Simulation summary

Ag2CdSnSe4 [Pm, No. 6], chlorine replacing selenium (site 1 of 4), 25% Cl doping; DFT (r2SCAN); lattice parameter a 6.688 Å; b 4.865 Å; unit-cell parameter c 6.843 Å; mean dopant-site bond length (CN = 4) 2.804 Å; change in cell volume per atom -1.583 %
K2MoO2S2 [C2/c], (001) surface, 4.1 Å film; WC (remark: doubtful: it includes the strain energy of another functional's geometry); surface energy γ 0.2 J m⁻²
Y2SiSe [R-3m, No. 166]; DFT-LDA (remark: doubtful: it includes the strain energy of another functional's geometry); formation energy from the elements -1.4 eV per atom
Gd2ZnO4 [C2/m, No. 12], neutral oxygen-site vacancy (site 3 of 4), 28-atom cell, chemical potentials of the pure elements; DFT (PBEsol); E_f 4.4 eV
NiCuF6 [R-3, No. 148], (11-20) face, 4.9-Å-thick slab; DFT (r2SCAN); surface energy γ 0.7 J m⁻²
GaAlAs2 [Pm], neutral As interstitial, 48-atom cell, from the pure elements; r2SCAN+rVV10 (remark: doubtful: it includes the strain energy of another functional's geometry); E_f 3.5 eV
Nb5S2 [P-1, No. 2]; HSEsol; density of electronic states g(E) within roughly 0.4 eV on either side of the Fermi level 0.540 states/eV per atom
LaYAg2 [Fm-3m, No. 225], (110) face, 13.0-Å-thick slab; DFT-LDA; electron work function 3.3 eV
Cd6Te4SSe [Cm, No. 8]; DFT (PBEsol); formation energy from the elements -0.4 eV per atom
SeO2 [P2_12_12_1, No. 19], antimony replacing selenium, substitution level 1/8; r2SCAN+D4; net spin magnetisation per cell 1 μB; largest local magnetic moment (spin contribution) 0.141 μB
Bi3InSe6 [Cmc21], (110) surface, 8.9 Å film; hybrid DFT (HSE06); surface energy γ 0.0 J m⁻²
CsRbTlSb [Imm2], (100) surface, 4.6 Å film; MS-B86bl; electron affinity χ 0.9 eV
Y2CuTe [Cmcm, No. 63]; r2SCAN+SOC; density of electronic states g(E) within roughly 0.2 eV on either side of the Fermi level 0.553 states/eV per atom
Ta4Nb2C5 [C2/m, No. 12]; DFT (r2SCAN); minimum interatomic distance 2.133 Å
ScGaO3 [R3, No. 146], tin replacing scandium (site 1 of 2), substitution level 1/8; BEEF-vdW; theoretical largest energy gap near the Fermi level 2.281 eV; theoretical energy separation between the highest filled and lowest empty states 0.101 eV
Hg2Zn3S3Te2 [Cm, No. 8]; DFT (r2SCAN); formation energy from the elements -0.5 eV per atom
Ir5InGa4 [P4/mmm]; HISS; theoretical band gap 0.0 eV
TiPtPdAu [I-4m2]; PET-OMat-S (machine-learned potential); G_VRH 73.56 GPa; E_VRH 195.8 GPa; second-order elastic constant C11 246.8 GPa; second-order elastic constant C12 165.8 GPa; second-order elastic constant C13 161.2 GPa; second-order elastic constant C33 266.5 GPa
Y2CuZnAs2O2 [P-4m2, No. 115], aluminum replacing zinc, substitution level 1/4; r2SCAN+SOC (remark: doubtful: it includes the strain energy of another functional's geometry); substitution energy E_sub -0.8 eV
Y3PtAuAgIn3 [P3, No. 143], neutral hydrogen in an interstitial position, 27-atom simulation cell; DFT (PBEsol); density of electronic states g(E) within roughly 0.4 eV on either side of the Fermi level 0.377 states/eV per atom
ScIrCoIn [F-43m], (110) surface, 4.4 Å film; r2SCAN+rVV10; spin polarization near E_F -48.65 %; largest local magnetic moment (spin contribution) 1.695 μB
PuO2 [Fm-3m, No. 225], neutral oxygen-site vacancy, O-rich limit, 24-atom supercell; hybrid DFT (HSE06) (remark: doubtful: it includes the strain energy of another functional's geometry); E_f -0.6 eV
Mg2NiTe3 [P6_322, No. 182]; MACE-MPA-0 (machine-learned potential) (remark: not the ground state; doubtful: the cell and its end members may not have kept one structure); excess enthalpy over a mechanical mixture of P63/mmc MgTe and P63/mmc NiTe 175.5 meV atom⁻¹
MnW3B8 [Pm, No. 6]; DFT (PBEsol); total magnetic moment per atom 0.1 μB/atom